Crystal & Space group & Case & Method & Remark & Result \\
\hline
Dy2O3 & Ia-3 & interstitial Ru, with the pure elements as reservoirs & hybrid DFT (HSE06) & a lower state may be missing; a hybrid suits this metal reservoir poorly; the guest's 4f shell is frozen; not checked against measurements & defect formation enthalpy with the Fermi energy at midgap 2.72 eV; most stable charge state with the Fermi level at midgap 2 e; defect formation energy at the valence band maximum (q = +4) -4.64 eV; defect formation energy at the valence band maximum (q = +3) -4.13 eV; defect formation energy at the valence band maximum (q = +2) -2.74 eV; defect formation energy at the valence band maximum (q = +1) 0.85 eV \\
C-doped BAs (F-43m, 5.7×10²⁰ cm⁻³, 1.56% of B sites substituted) & - & neutral dopants arranged periodically, fixed undoped r2SCAN cell, without spin-orbit interaction & DFT (r2SCAN) & not checked against measurements; its carriers are neither clearly free nor bound & doping-induced energy shift of the bottom level of the split CB edge manifold -0.105 eV; spectral weight (split conduction band edge, lowest level) 69 %; doping-induced energy shift of the second level from the bottom of the split CB edge manifold 0.004 eV; fraction of conduction-band-edge spectral weight in the second lowest of the split levels 23 %; energy shift due to doping of the third-lowest-lying level of the split conduction band bottom 0.512 eV; percentage spectral weight of the third-lowest split CBM level 7 % \\
interstitial oxygen in amorphous indium gallium zinc oxide (In:Ga:Zn = 2:3:1) & - & site whose relaxed q = 0 state is a peroxy group, bonds in Å: first O to Ga 1.97, In 2.33 and In 2.57, second O to In 2.28 and 2.43 & HISS & a learned potential made the glass; not checked against measurements, and a related check on crystals missed; one site in one model & (0/2-) transition level below the conduction band 1.64 eV; (0/2-) transition level above the valence band 2.14 eV \\
quartz-type GeO$_2$ & - & F$_{\mathrm{O}}$-F$_{\mathrm{O}}$ associate, charge -1, spin 1/2, about C1 symmetry, nucleus: F with 1 Ge at 1.83 Å, part of the defect, 1.83 Å from the atom with the most spin & PBEsol on HSE06 geometries & this charge is never the stable one & Voronoi spin population of the atom 0.014 electrons \\